First-principles data

| Crystal | Case | Method | Shortest bond length from Ta to F [Å] | Longest bond length from Ta to F [Å] | Bond length from Ta to oxo [Å] | Bond length from Ta to hydroxide [Å] |
|---|---|---|---|---|---|---|
| aqueous species TaOF$_{4}$(OH)²⁻ | S = 0 state in an octahedral environment | B3LYP-D4/C-PCM with no outer waters | 1.984 | 2.091 | 1.798 | 1.996 |